Simulation summary

non-crystalline In-Ga oxide of metal composition In:Ga = 1:5, O atom (bonded to 3 Ga at 1.82 to 2.08 Å), quenched structure 6, no defects by r²SCAN (remark: such values missed their lab check; a learned potential made the glass) => quadrupole coupling C_Q of ¹⁷O 6.39 MHz, field-gradient asymmetry η 0.57
amorphous indium gallium zinc oxide with an atomic ratio of In:Ga:Zn = 1:4:1, O atom (of a hydroxyl; neighbours Ga at 1.91 Å (which has 4 O), Zn at 2.19 Å (4 O), In at 2.37 Å (6 O); H at 0.989 Å; 0.99 Å from the defect) at interstitial H (charge +1; as a hydroxyl; nearest metals Ga at 2.3 Å, Zn at 2.3 Å, Ga at 2.4 Å, Ga at 2.5 Å and In at 2.8 Å), broadening = 1 eV, energy calibrated to expt. ZnO peak by r2SCAN with a full core hole (remark: not checked against measurements; a learned potential made the glass) => peak cross-section of the O K-edge absorption (1st of 3 peaks) 1.16 Mb, peak cross-section of the O K-edge absorption (2nd of 3 peaks) 1.27 Mb, peak cross-section of the O K-edge absorption (3rd of 3 peaks) 1.34 Mb
α-cristobalite SiO2(101) with 4.9 single silanols per nm², band of the O-H stretch of OH bonded to Hf (the 3rd highest in wavenumber of 3 such; one mode per cell) at the reacting site before the step Hf-O-H* + Zr(NMe2)4 → Hf-O-Zr(NMe2)3* + HNMe2 (earlier: HfCl4 binds at O-H and loses Cl as HCl, then H2O replaces the grafted group's Cl with OH, releasing HCl (three times)), 1.6 nm² cell by rev-vdW-DF2 (remark: such values missed their lab check in r2SCAN+rVV10) => harmonic wavenumber 3683 cm-1
monoclinic IGZO [P2/m], Mg–Li complex (MgZn–LiZn), Ga and Zn ordered in rows, charge 0, spin 1/2, about C1 symmetry, nucleus: In with 6 O at 2.14 to 2.26 Å, 3.11 Å from the atom with the most spin by HSE06 (remark: the isotropic part lacks core polarization) => principal ¹¹⁵In hyperfine value (smallest in size) -14.7 MHz, principal ¹¹⁵In hyperfine value (middle in size) -15.0 MHz, principal ¹¹⁵In hyperfine value (largest in size) -16.4 MHz
amorphous-phase Ta3N5, reaction Ta-N + NH3 → Ta-NH2 + H-N of one molecule with one Ta-N bond, at one representative 2.08 Å Ta–N bond, attacked Ta coordinated by 6 N, leaving N by 4 Ta at 99°, 103° and 110° to that bond by PBE0-D3(BJ) on r2SCAN+rVV10 geometries (remark: a learned potential made the glass) => calculated gap of the cell at Γ (before the molecule comes) 3.05 eV
AbbA/BaC-stacked HfSSe over GaSe (S, Hf and Se planes from the bottom up), stacking sequence read from the bottom up, capital letters denote anions, lattice-matched by strain by LDA (remark: not checked against measurements) => valence band maximum relative to the vacuum above -5.958 eV, conduction band minimum relative to the vacuum above -5.313 eV
non-crystalline In-Zn oxide of metal composition In:Zn = 5:1, O atom (of a hydroxyl; neighbours In at 2.24 Å (which has 6 O), In at 2.37 Å (6 O), In at 2.46 Å (6 O); H at 0.971 Å; 0.97 Å from the defect) at interstitial H (charge +1; as a hydroxyl; nearest metals In at 2.7 Å, Zn at 2.7 Å, In at 2.8 Å, In at 2.9 Å and In at 3.2 Å) by LAK on r2SCAN geometries (remark: such values missed their lab check; a learned potential made the glass; includes a lasting rearrangement of the glass) => quadrupole coupling C_Q of ¹⁷O -7.07 MHz, field-gradient asymmetry η 0.29
HfSiO4 [I41/amd], F on O's site next to Y on Hf's site, charge +1, spin 1/2, about Cs symmetry, nucleus: Si with 4 O at 1.60 to 1.69 Å, 1.69 Å from the atom with the most spin by DD-PBE0 on HSE06 geometries => net spin on the atom (in its Voronoi cell) -0.015 electrons
A-lanthanum oxide, Br diffusing interstitially, path: the lowest for long-range travel within one plane, charge -1 by HSE06 (remark: not checked against measurements) => migration barrier 1.06 eV, migration volume (positive if pressure raises the barrier) 2.5 Å³, slope of the migration barrier with tensile biaxial strain in the (001) plane 123 meV/%, slope of the migration barrier with tensile strain under uniaxial stress along [100] (minimum over orientations) -71 meV/%, slope of the migration barrier with tensile strain under uniaxial stress along [100] (maximum over orientations) 182 meV/%
bare Ge(100), with buckled dimers (p(2×2)), intact adsorbed NH3, coverage 0.78 per nm² by r2SCAN on r2SCAN+rVV10 geometries => shift of the vacuum level by the adsorbate (relative to the adsorbate-free surface) -0.72 eV
orthorhombic MgZnO2 [Pmc21], Re substituting for Mg (ReMg), atomically ordered alloy by r²SCAN => distance from the Re atom to its nearest neighbour, O (charge +3) 1.86 Å, displacement of the Re atom from the lattice site (charge +3) 0.34 Å, distance from the Re atom to its nearest neighbour, O (charge 0) 1.87 Å, displacement of the Re atom from the lattice site (charge 0) 0.45 Å
gaseous GeF4(OH2), name: aquatetrafluorogermanium by G0W0@ωB97X-D3(BJ)//ωB97X-D3(BJ) => binding energy of occupied level 7 (counted from the highest, with levels of like energy grouped) 18.1 eV
BH2OC(CH3)(CHC(CH3)(O))(a) → BHOC(CH3)(CHC(CH3)(O))(a) + H(a) on molybdenum(110) by r2SCAN+rVV10//rev-vdW-DF2 (remark: the same calculation in rev-vdW-DF2 missed its lab check; a lower, chelated state may have been missed) => activation barrier from the adsorbed reactant 0.37 eV
gas-phase dissociative ionization e⁻ + Pt(MeCp)Me2(NH2) → Pt(MeCp)Me2 + NH2⁺ + 2 e⁻ by ωB97M-V//ωB97X-D3(BJ) (remark: not checked against measurements) => thermochemical threshold energy at 0 K 13.19 eV
polar o-phase (Pca21) Hf0.5Zr0.5O2(001) with RuAl(110) top and bottom contacts shorted together, 8 cation planes thick, ordered alloy, CsCl-type RuAl strained to fit the film, abrupt single-domain model, polarization counted from cubic fluorite, with 1/2 O removed and 1/2 N added for each outermost cation at its top interface, polarized away from the top interface, at the interface that the polarization points away from by r2SCAN+rVV10 (remark: not checked against measurements) => greatest height of the film's O beyond its outermost cations 1.73 Å
aqueous half-reaction [Ce(C2O4)(H2O)6]²⁺ + H2O + e⁻ ⇌ [Ce(C2O4)(H2O)7]⁺, ligand, in any protonation state: oxalate by PBE0-D3(BJ)/SMD//B3LYP-D4 with 12 explicit outer waters (remark: the method's mean absolute error on like measurements is 0.19 V) => standard reduction potential vs SHE 1.71 V
amorphous indium gallium zinc oxide with an atomic ratio of In:Ga:Zn = 3:1:2, In atom (bonded to 5 O; to 6 O without the defect; 2.35 Å from the defect) at an O vacancy (charge +2; the missing O was bonded to 4 In; nearest metals In at 2.3 Å, In at 2.4 Å, In at 2.5 Å, In at 2.6 Å and Ga at 3.5 Å) by HSE06 on r2SCAN geometries (remark: such values missed their lab check, which had only other elements; a learned potential made the glass) => quadrupole coupling C_Q of ¹¹⁵In -142 MHz
the aqueous cleavage of the Si-Ge bond of SiH(GeH3)(OH)-GeH3 (a cluster model of SiGe) by F⁻ with NH4⁺, 3 further explicit waters, etchant at 1 mol/L, its parts already together, associative path by PBE0-D3(BJ)/SMD//B3LYP-D4 (remark: this method missed its lab check) => Gibbs energy of the reactant complex relative to the separated reactants (25 °C) 13.0 kJ/mol, Gibbs energy of the first intermediate relative to the separated reactants (adduct, 25 °C) 36.7 kJ/mol, Gibbs energy of the second transition state relative to the separated reactants (Si-Ge breaks, 25 °C) 51.5 kJ/mol, Gibbs energy of the second intermediate relative to the separated reactants (with the bond broken and a new group on the center, 25 °C) 36.4 kJ/mol, Gibbs energy of the third transition state relative to the separated reactants (H transfer, 25 °C) 34.1 kJ/mol, Gibbs energy of the product complex relative to the separated reactants (25 °C) -43.4 kJ/mol
wurtzite aluminum nitride, Sb substituting for N (SbN), total magnetization (μB): 1 for q = +1, 0 for q = 0 by HISS => mass-weighted displacement ΔQ between the charge states (+1/0) 1.56 amu^½ Å, largest displacement of an atom between the charge states (+1/0) 0.21 Å
clean, dimerized Si0.5Ge0.5(100) with p(2x2) dimer buckling, surface Si atom (bonded to 2 Si and Ge, and to N of the adsorbate; 0.6 Å below the adsorbate-free surface's top heavy atom) beside intact adsorbed Hf(NMe2)4, surface coverage 0.82 nm⁻² by HSE06 ΔSCF on r2SCAN+rVV10 geometries (remark: its lab check passed, but had no case like this; one random arrangement of the alloy; a bond of the surface opens) => core-level Si 2p3/2 binding energy (from the vacuum level of the adsorbate-free surface, calibrated to one measured line) 104.72 eV, core-level Si 2p3/2 binding-energy shift (relative to the substrate's own line) 0.50 eV
4H-silicon carbide [P63mc], Cl–Al complex (ClC–AlSi), 4H polytype, charge -1, spin 1/2, on the hexagonal site of C and the quasi-cubic site of Si, about C1 symmetry, nucleus: Si with 4 C at 1.88 to 1.90 Å and 1 Si at 2.63 Å, 2.63 Å from the atom with the most spin by PBEsol on HSE06 geometries (remark: the isotropic part lacks core polarization) => isotropic ²⁹Si hyperfine coupling a -16.7 MHz, axial ²⁹Si hyperfine coupling b (A∥ = a + 2b) -1.46 MHz
non-crystalline In-Ga oxide of metal composition In:Ga = 3:1, O atom (bonded to 2 In and 1 Ga; 3.67 Å from the defect) at an O vacancy holding one H (charge -1; as H on metal; the missing O was bonded to 3 In and 1 Ga; nearest metals In at 1.9 Å, In at 2.0 Å, Ga at 2.1 Å, In at 2.7 Å and Ga at 3.7 Å) by HSE06 on r2SCAN geometries (remark: such values missed their lab check; a learned potential made the glass; it may ionize in a larger cell; metals trap two of the electrons, and in HSE06 such forms are almost never as stable as charge +1) => quadrupole coupling C_Q of ¹⁷O 3.64 MHz
amorphous indium gallium zinc oxide with an atomic ratio of In:Ga:Zn = 2:1:2, In atom (neighbours O at 2.04, 2.07, 2.12, 2.28 and 2.45 Å; nearest metal In at 3.19 Å; 2.77 Å from the defect) at interstitial H (charge +1; as a hydroxyl; nearest metals Zn at 2.5 Å, Zn at 2.6 Å, In at 2.8 Å, In at 2.8 Å and In at 3.2 Å) by LAK ΔSCF on r2SCAN geometries (remark: not checked against measurements; a learned potential made the glass; includes a lasting rearrangement of the glass; without the cell's charged background, about 0.2 eV higher per unit of positive charge) => core-level In 3d binding-energy shift (relative to its element's mean in the defect-free film) 0.67 eV
bare anatase TiO2(101), reaction H2O → OH* + H* (dissociative adsorption), 1.16 nm² cell by r2SCAN+rVV10 (remark: this method missed its lab check on barriers) => activation barrier (from the adsorbed state) 0.63 eV, transition-state energy (relative to the separated reactants) -0.42 eV, reverse barrier 0.24 eV